Simulation summary

TaNbCo2Ge2 [P-4m2]; HSE06 (remark: doubtful: it includes the strain energy of another functional's geometry); alloy formation enthalpy from the F-43m parent compounds NbCoGe and TaCoGe: -0.520 meV/atom